{"compound": "Fe2PdPt", "space_group": "No. 119", "method": "LDA", "remark": "doubtful: it includes the strain energy of another functional's geometry", "mixing energy relative to FePt and FePd in the I41/amd structure [meV atom⁻¹]": -10.64}